Calculated properties

## Mo2As3 (No. 11), (100) facet, 12.0 Å slab
r²SCAN+rVV10 results
remark: doubtful: it includes the strain energy of another functional's geometry
E_surf: 1.13 J m⁻²

## V10Mo (C2/m), (100) surface, 10.6 Å film
PBEsol+DMFT results
long-time d-shell moment in the paramagnet (maximum over sites): 0.642 μ_B
largest instantaneous d-shell magnetic moment: 2.127 μ_B
mass enhancement m*/m: 1.407